DFT results

crystal	space group	method	result	measured
UCs2Br6Cl	R-3	r2SCAN+U shifted to the HSE06 gap	static refractive index n(0) 1.95; clamped-ion dielectric permittivity ε(∞) 3.80; 589 nm refractive index 1.09; Δn (long-wavelength limit) 0.066; Δn at 589 nm 0.457; direct-transition absorption onset at α = 1 × 10⁴ cm⁻¹ 1.78 eV	-
C9H4S4	C2/c	r2SCAN+rVV10 shifted to the HSE06 gap	static refractive index n(0) 2.14; clamped-ion dielectric permittivity ε(∞) 4.58; 589 nm refractive index 2.32; Δn (long-wavelength limit) 0.490; Δn at 589 nm 0.657; direct-transition absorption onset at α = 1 × 10⁴ cm⁻¹ 2.71 eV	-
Ti3CrLi4S8	Cm	r2SCAN shifted to the HSE06 gap	static refractive index n(0) 2.98; clamped-ion dielectric permittivity ε(∞) 8.88; 589 nm refractive index 3.96; Δn (long-wavelength limit) 0.670; Δn at 589 nm 1.826; direct-transition absorption onset at α = 1 × 10⁴ cm⁻¹ 1.66 eV	-
C15H11Cl2NOS	P-1	r2SCAN+rVV10 shifted to the HSE06 gap	static refractive index n(0) 1.84; clamped-ion dielectric permittivity ε(∞) 3.38; 589 nm refractive index 1.89; Δn (long-wavelength limit) 0.195; Δn at 589 nm 0.220; V-number 23	-
SnCrF4	C2/c	r2SCAN+U shifted to the HSE06 gap	static refractive index n(0) 1.76; clamped-ion dielectric permittivity ε(∞) 3.08; 589 nm refractive index 1.80; Δn (long-wavelength limit) 0.016; Δn at 589 nm 0.027; V-number 24	-
YAgKCl6	C2	r2SCAN+rVV10 shifted to the HSE06 gap	static refractive index n(0) 1.82; clamped-ion dielectric permittivity ε(∞) 3.33; 589 nm refractive index 1.90; Δn (long-wavelength limit) 0.234; Δn at 589 nm 0.494; direct-transition absorption onset at α = 1 × 10⁴ cm⁻¹ 1.73 eV	-
PmScS3	Pnma	r2SCAN shifted to the HSE06 gap	static refractive index n(0) 2.60; clamped-ion dielectric permittivity ε(∞) 6.78; 589 nm refractive index 2.80; Δn (long-wavelength limit) 0.068; Δn at 589 nm 0.093; V-number 10	-
ZnO	R3m	r2SCAN shifted to the HSE06 gap	static refractive index n(0) 1.95; clamped-ion dielectric permittivity ε(∞) 3.81; 589 nm refractive index 2.07; Δn (long-wavelength limit) 0.005; Δn at 589 nm 0.001; direct-transition absorption onset at α = 1 × 10⁴ cm⁻¹ 2.47 eV	ZnO (P63mc): electronic permittivity = 3.7; ZnO (zincite, P63mc): refractive index = 2.004 (at 589 nm), size of the birefringence = 0.016 (at 589 nm, natural crystal, 99.63% ZnO)